1. LiCa<sub>2</sub>NTe (P4/mmm, #123), neutral V<sub>Te</sub> defect, cell size N<sub>atoms</sub> = 30: r²SCAN0 calculated largest eigenvalue gap in the neighborhood of the Fermi level 1.523 eV, calculated highest occupied to lowest unoccupied eigenvalue gap 1.523 eV
2. SrRu<sub>2</sub>GeAs (I4mm, #107), neutral V<sub>Sr</sub> defect, cell size N<sub>atoms</sub> = 25: rev-vdW-DF2 electronic DOS in a window of about ±0.4 eV centered on the Fermi energy 0.554 states/eV per atom